Simulation summary

formula; space group; case; functional; remark; result
Fe4CoGe; P4/mmm; -; r2SCAN+DMFT at 600 K with a fixed double counting, paramagnetic, with an assumed rate for phonons; -; "ρ(T = 600 K) calculated within DMFT 125 micro-ohm cm; thermoelectric power calculated within DMFT at 600 K 6.8 μV K⁻¹"
Bi2 Fe1 O6; P42/mnm; -; r2SCAN+DMFT at 600 K, paramagnetic, with an assumed rate for phonons; -; "ρ(T = 600 K) calculated within DMFT 243 micro-ohm cm; thermoelectric power calculated within DMFT at 600 K 4.5 μV K⁻¹"
Al10 Fe2 Tb1; Cmcm; -; r2SCAN+DMFT at 600 K with a fixed double counting, paramagnetic, with an assumed rate for phonons; with mostly assumed scattering; "ρ(T = 600 K) calculated within DMFT 137 micro-ohm cm; thermopower S (DMFT, PM phase, 600 K) -24 μV K⁻¹"
Co6 Ge6 Ti1; P6/mmm; -; r2SCAN+DMFT at 600 K with a fixed double counting, paramagnetic, with an assumed rate for phonons; with mostly assumed scattering; "ρ(T = 600 K) calculated within DMFT 64.7 micro-ohm cm; thermopower S (DMFT, PM phase, 600 K) 5 μV K⁻¹"
kagome Fe3Sn2; -; -; r2SCAN+DMFT at 600 K with a fixed double counting, paramagnetic, with an assumed rate for phonons; -; ρ(T = 600 K) calculated within DMFT 191 micro-ohm cm
MnNi2; I41/amd; -; r2SCAN+DMFT at 600 K with a fixed double counting, paramagnetic, with an assumed rate for phonons; -; "ρ(T = 600 K) calculated within DMFT 101 micro-ohm cm; thermopower S (DMFT, PM phase, 600 K) 22 μV K⁻¹"
Fe2Co3Ge; P-3m1; double counting: fixed, bands: r2scan, kelvin: 600; r2SCAN+DMFT at 600 K with a fixed double counting, paramagnetic, with an assumed rate for phonons; -; "ρ(T = 600 K) calculated within DMFT 155 micro-ohm cm; thermoelectric power calculated within DMFT at 600 K -23.1 μV K⁻¹"
tau-Mo2Co21B6; -; -; r2SCAN+DMFT at 600 K with a fixed double counting, paramagnetic, with an assumed rate for phonons; -; "ρ(T = 600 K) calculated within DMFT 82 micro-ohm cm; thermoelectric power calculated within DMFT at 600 K -0.2 μV K⁻¹"
C1 Fe3 Zn1; R-3m; -; r2SCAN+DMFT at 600 K with a fixed double counting, paramagnetic, with an assumed rate for phonons; -; "ρ(T = 600 K) calculated within DMFT 137 micro-ohm cm; thermopower S (DMFT, PM phase, 600 K) -1 μV K⁻¹"